First-principles data

Calculations on one In adatom at the triangular-microfaceted B step of the Au(111) surface with transition-state theory on RPBE with r2SCAN+rVV10's prefactor (remark: the same calculation in r2SCAN+rVV10 missed its lab check on barriers; only a scale, as the barrier is under 3 kT) yield a rate per path of hopping along the step's foot (100 °C) of 1.2e+11 s⁻¹, a rate per path of hopping along the step's foot (250 °C) of 2.4e+11 s⁻¹ and a rate per path of hopping along the step's foot (400 °C) of 3.7e+11 s⁻¹. Calculations on the reaction Ni* + 2 Cl* + 2 NH3(g) → Ni vacancy + Ni(NH2)2(g) + 2 HCl(g) at a top Ni atom (originally bonded to 5 Cl) on NiCl2(10-14) (surface area of 1.44 nm² per cell) with HSE06-D3(BJ)//r2SCAN+rVV10 (remark: r2SCAN+rVV10 missed its lab check on which materials etch; another spin state is close in energy) yield an overall reaction energy per atom removed of 5.43 eV. Calculations on the reaction Co(tmeda)Cl2* → Co(CH3N(CH2)CH2CH2N(CH3)CH3)Cl2* + H* on Si-terminated CoSi2(111) (tmeda: tetramethylethylenediamine) with harmonic transition-state theory on r2SCAN+rVV10//rev-vdW-DF2 (remark: the same calculation in rev-vdW-DF2 missed its lab check on barriers; the barrier may be far too high, as the path may not begin at the reactant's lowest pose) yield a log10 of the forward rate constant in s⁻¹ (200 °C) of 1.4, a log10 of the forward rate constant in s⁻¹ (300 °C) of 3.6 and a log10 of the forward rate constant in s⁻¹ (400 °C) of 5.2. Calculations on a doubly H-occupied O vacancy in amorphous indium gallium oxide (In/Ga = 1/5) (Fermi level at the conduction band minimum (CBM), statistics over 8 possible electron trap sites) with HSE06 (remark: a learned potential made the glass; not checked against measurements) yield a share of sites whose stable charge is +2 of 75 % and a share of sites whose stable charge is 0 of 25 %. Calculations on an ordered monolayer of the alcohol C8H18O (R-OH → RO* + ½ H2, R = octyl) on (111) face of bare silver (grafting density 4.63 molecules/nm², 1 per simulation cell) with rev-vdW-DF2 (remark: this kind of calculation missed its lab check; such tilts were far too large) yield a tilt of the tails from the surface normal of 38 degrees. Calculations on the fcc Ag(111) / bcc W(110) junction (bottom-up layer order, 14:15 surface-cell ratio, up to 1.6% applied strain, close-packed rows parallel) with r2SCAN (remark: an idealized interface) yield an interlayer spacing (between the lower Ag and the upper W) of 2.44 Å and a shortest Ag-W distance (between the lower Ag and the upper W) of 2.83 Å. With HISS + one-dimensional multiphonon theory with HSE06 coupling, we obtain for V_N in boron nitride (F-43m) (spin-polarized, total moment 1 μB at charge state 0 and 0 μB at charge state -1) (remark: a lower electronic state was found; other routes probably dominate; such values missed their lab check badly, and real capture can be far faster) a direct multiphonon capture cross-section at 300 K (electron capture at charge 0) of 2.1e-17 cm². With optB88-vdW//rev-vdW-DF2, we obtain for the surface reaction CH3CH2I* → CH2CH2I* + H* over Ir(111) in the presence of 3.1 adsorbed acac groups per nm² (1.61 nm² cell, acac: acetylacetonate) (remark: the same calculation in rev-vdW-DF2 missed its lab check on clean surfaces' barriers; the layer has a lower arrangement that the search missed; the barrier may be too high, as the path starts above the reactants' lowest state; the layer rearranges into a higher form than its reference, and a lower one may exist; the search may have missed a lower arrangement of the layer; it binds differently on the clean surface; the clean surface's cell may differ in width) an energy of the transition state less that on the clean surface, both relative to the gas of 1.89 eV. With r2SCAN+rVV10, we obtain for a substrate-free GeO2 film (tetragonal rutile, P42/mnm) with (110) orientation and 6 layers of cations (2×1 lateral cell (36 Å²), no adsorbates, 2 substitutional La at Ge sites and 1 V_O, dopants in the subsurface cation layer) (remark: this method missed its lab check) a segregation energy from the film's middle (negative if favorable) of -0.058 eV per La. With r2SCAN, we obtain for a Ga atom (neighbours O at 1.81, 1.83 and 1.88 Å; H at 1.60 Å; nearest metal Zn at 2.89 Å; 1.53 Å from the defect) at an O vacancy holding two H (charge +2; as one H on metal and a hydroxyl; the missing O was bonded to 2 Ga and 1 Zn; nearest metals Ga at 1.5 Å, Zn at 2.4 Å, Ga at 2.5 Å, Zn at 3.1 Å and Zn at 3.3 Å) in amorphous Ga-Zn oxide (Ga:Zn = 1:1) (remark: such values missed their lab check; a learned potential made the glass) a quadrupole coupling C_Q of ⁷¹Ga of -10.2 MHz and a field-gradient asymmetry η of 0.81. With LDA on r2SCAN+rVV10 geometries, we obtain for a free-standing (011) film of 8 cation layers cut from polar orthorhombic (Pca21) HfO2 (polar axis c, with 1 × (F⁻ added on the positive face and H⁺ added on the negative face) per 37 Å² cell) (remark: not checked against measurements; the bare film is only metastable) an energy change from the bare film (per pair of charges put on the faces, taking up HF, negative if favorable) of -3.638 eV. Calculations on V_O + S near the interface of o-Hf0.5Zr0.5O2(100) on amorphous SiO2 (0.7 Å beyond interface 1, inside orthorhombic Hf0.5Zr0.5O2) with HSE06 (remark: one site in one model) yield a net spin moment (charge state +4) of 0.00 μB, a length of the S atom's shortest bond, to O (charge state +4) of 1.567 Å and an intrinsic atomic orbital (IAO) charge of the S atom (charge state +4) of 0.91 e. With r2SCAN+rVV10, we obtain for the band of the antisymmetric Ge-Si stretch of SiH bonded to two Ge and Si (mixed with the motion of the slab's own bonds; one mode per cell) at the reacting site after the step SiH2* → SiH* + H* (bridging neighbouring atoms of two dimers in one row (Ge and Ge)) on Si(001)-2×1 surface with an Ge top layer, clean apart from the reacting site (in-plane cell area of 2.4 nm²) (remark: the product may have lower forms) a harmonic wavenumber of 345 cm-1 and a harmonic wavenumber with D in place of H of 335 cm-1. Calculations on the etch step CF4(g) → CF3 (on 3 Mo) + F (on 1 Mo) (CF4 breaking its C-F bond) on β-Mo2N (001), clean surface (surface area of 1.44 nm² per cell) with rev-vdW-DF2//r2SCAN+rVV10 (remark: not checked against measurements; its electronic state is in doubt; r2SCAN+rVV10's magnetism here may be an artefact; the surface is metastable, as it has a lower form) yield an adsorption energy before reaction (negative if bound) of -0.15 eV and a reaction energy (from the separated reactants to the product) of -2.34 eV. With HSE06 + one-dimensional multiphonon theory, we obtain for Ni_Ga in gallium(III) phosphide (spin-polarized, total moment 3 μB at charge state 0 and 2 μB at charge state -1) (remark: from an extrapolated curve; such values missed their lab check badly, and real capture can be far faster) a direct multiphonon capture cross-section at 300 K (hole capture at charge -1) of 2.1e-14 cm², a direct multiphonon capture cross-section at 150 K (hole capture at charge -1) of 2e-14 cm², a direct multiphonon capture cross-section at 450 K (hole capture at charge -1) of 1.9e-14 cm², a direct multiphonon capture coefficient at 300 K (hole capture at charge -1) of 3e-07 cm³/s and an activation energy of the capture cross-section near 300 K (hole capture at charge -1) of 0.00 eV. With PW6B95-D3(BJ)//ωB97X-D3(BJ), we obtain for the gas-phase ligand exchange Ni(Me-amd)2 + AlH3 → NiH(Me-amd) + AlH2(Me-amd) (Me-amd: N,N'-dimethylacetamidinate) (remark: not checked against measurements) a reaction enthalpy at 298 K of -54.7 kJ/mol. With HSE06, we obtain for an N vacancy with added H near the interface of Si3N4 on the polar faces of GaN (in the GaN, 3.9 Å away from interface 1 with Si3N4, gallium face (0001)) (remark: one site in one model; the passivant doesn't stay bonded at the defect; not checked against measurements) a binding energy (positive if bound) relative to interstitial H 4.9 Å into the GaN (Fermi level at the VBM of GaN) of -0.91 eV and a binding energy (positive if bound) relative to interstitial H 4.9 Å into the GaN (Fermi level at mid-gap of GaN) of 0.02 eV. Calculations on P on In's site next to P on In's site in zinc-blende InP (F-43m) (charge +1, spin 1/2, about C1 symmetry, nucleus: In with 4 P at 2.54 to 2.61 Å, 6.35 Å from the atom with the most spin) with HSE06 (remark: this charge is never the stable one; the isotropic part lacks core polarization) yield an isotropic ¹¹⁵In hyperfine coupling a of 107 MHz and an axial ¹¹⁵In hyperfine coupling b (A∥ = a + 2b) of 5.61 MHz. With PBEsol, we obtain for the band of the Hf-O stretch of OH bonded to Hf (mixed with the Ti-O stretch of O bonded to C, Hf and Ti; Hf-O stretch of O bonded to Hf and Ti; 2 modes per cell) at the reacting site after the step Hf-O-H* + Ti(OMe)4 → Hf-O-Ti(OMe)3* + MeOH (earlier: HfCl4 binds at O-H and loses Cl as HCl, then H2O replaces the grafted group's Cl with OH, releasing HCl (three times)) on α-cristobalite SiO2(101) slab bearing 4.9 single silanols (≡Si-OH) per square nanometer of surface (in-plane cell area of 1.6 nm²) (remark: such values missed their lab check in r2SCAN+rVV10; the product may have lower forms; less sure, as it couples to atoms that were held) a harmonic wavenumber (intensity-weighted mean) of 514 cm-1. With HSE06 on r2SCAN geometries, we obtain for a Ga atom (bonded to 6 O; 2.79 Å from the defect) at interstitial H (charge +1; as a hydroxyl; nearest metals Ga at 2.5 Å, Zn at 2.6 Å, Zn at 2.7 Å, Ga at 2.8 Å and Zn at 3.0 Å) in amorphous GaZnO_x (Ga/Zn = 1/2) (remark: such values missed their lab check; a learned potential made the glass; includes a lasting rearrangement of the glass) a quadrupole coupling C_Q of ⁷¹Ga of 9.6 MHz. With r2SCAN, we obtain for an In atom (bonded to 5 O; 3.98 Å from the defect) at an O vacancy (charge +2; the missing O was bonded to 1 In and 2 Ga; nearest metals Ga at 2.6 Å, In at 2.6 Å, Ga at 2.8 Å, Ga at 3.0 Å and Ga at 3.2 Å) in a-InGaZnO (In:Ga:Zn = 1:4:1) (remark: such values missed their lab check, which had only other elements; a learned potential made the glass; the sign means little, as η is near 1) a quadrupole coupling C_Q of ¹¹⁵In of 66 MHz and a field-gradient asymmetry η of 1. With optB88-vdW//rev-vdW-DF2, we obtain for the reaction CH3OH* → CH3* + OH* on Mo(110) precovered with 2.3 (Cp) per nm² (1.75 nm² cell) (remark: the same calculation in rev-vdW-DF2 missed its lab check on clean surfaces' barriers; the clean surface's cell may differ in width) an energy of the transition state less that on the clean surface, both relative to the gas of -0.02 eV. With binary-encounter-Bethe (BEB) theory on G0W0 levels//ωB97X-D3(BJ), we obtain for gaseous SbO2(OH) (name: hydroxodioxoantimony) (remark: not checked against measurements) an electron energy at the peak of the ionization cross section of 86 eV. With HSE06, we obtain for Sn substituting for In, with F added, near the a-HfO2/a-In2O3 interface (z = 0.3 Å into amorphous In2O3, with z = 0 at interface 1) (remark: one site in one model; a metastable level; the glass itself may hold the carrier; its depth differs with its charge; this method missed its lab check) a transition level above valence band of amorphous In2O3 (+1/0) of 0.79 eV. With RPBE, we obtain for beryllium telluride (F-43m) (shear plane (111), shear direction [-1-12], remaining stresses zero) (remark: the same calculation in r2SCAN missed its lab check) an ideal shear strength (first peak of the true stress) of 9.69 GPa. With rev-vdW-DF2, we obtain for O2 adsorbed on Ru(10-15) precovered with 1.8 PhEt per nm² (1.69 nm² cell, PhEt: ethylbenzene) (remark: an adsorbed state may be short-lived; only a state on top of the layer, and a chemisorbed one may have been missed; it may split as it lands) a O-O bond length within the adsorbate of 1.25 Å. With PBEsol ΔSCF on r2SCAN geometries, we obtain for the Nb_Mo-Cl_S complex in 2H-molybdenum disulphide (2H polytype, at the measured lattice, charge 0, atom: Cl with 2 Mo at 2.47 Å, 1 Nb at 2.50 Å and 5 S at 3.17 to 3.19 Å, part of the defect) (remark: such values missed their lab check, which had only other elements) a core-level Cl 2p binding-energy shift (relative to Cl on S's site at charge +1) of -0.49 eV. Calculations on F_i in Ti2AlC (P63/mmc) (most favorable position, F surrounded by 3 Al and 2 Ti atoms) with r2SCAN yield a shortest F-Al distance of 2.14 Å, a shortest F-Ti distance of 2.22 Å and a distance of F from the nearest ideal Al site of 1.76 Å. Calculations on the band of the symmetric N-H stretch of weakly hydrogen-bonded NH2 bonded to Si (2 modes per cell) at the reacting site after the step N-H* + HfI4 → N-HfI3* + HI on (0001) surface of β-Si3N4 bearing 6.0 NH2 and 6.0 NH per square nanometer (in-plane cell area of 1.5 nm²) with PBEsol (remark: the product may have lower forms) yield a mean length of the stretching bonds of 1.027 Å. Calculations on a C atom (bonded to H, O and C, and to N of the surface) of intact adsorbed MeCHO on amorphous Si2N2O surface bearing 1.7 NH2, 3.4 OH and 3.4 NH nm⁻² (θ = 0.85 nm⁻²) with r2SCAN ΔSCF on r2SCAN+rVV10 geometries (remark: its lab check passed, but had no case like this; one small patch, and a learned potential made the glass; the surface is metastable, as it has a lower form; at best metastable, as a reacted form is lower) yield a core-level C 1s binding energy (from the vacuum level of the adsorbate-free surface, calibrated to one measured line) of 292.70 eV. With r2SCAN on HSE06 geometries, we obtain for the F_O-As_Ge complex in rutile germania (P42/mnm) (charge +1, spin 1/2, about Cs symmetry, nucleus: As with 5 O at 1.78 to 1.94 Å, part of the defect and with the most spin) (remark: this charge is never the stable one) a quadrupole coupling eQVzz/h of ⁷⁵As of -58.5 MHz and a net spin on the atom (in its Voronoi cell) of 0.329 electrons. Calculations on ZnTe (space group F-43m) doped with N to 1.1×10²¹ cm⁻³ (6.25% substitution of Te) (periodically repeated neutral impurity, at the pure host's r2SCAN+rVV10 lattice constants, SOC not included) with LAK on r2SCAN geometries (remark: the same calculation in HSE06 missed its lab check) yield a rise of the absorption edge of -0.209 eV, an optical effective mass of the holes of 0.592 m_e and a unscreened plasma energy of 1.61 eV.